Simulation summary

- [Mg(C6H4O2)(H2O)4] (solvent: water), octahedral, singlet, ligand bound by 2 phenolic O; ligand, in any protonation state: catecholate: ωB97M-V/SMD//B3LYP-D4 with no outer waters Wiberg bond order from Mg to the ligand's phenolic O 0.12, minimum Mg–water Wiberg bond order 0.08, largest Wiberg index between magnesium and any aqua ligand 0.09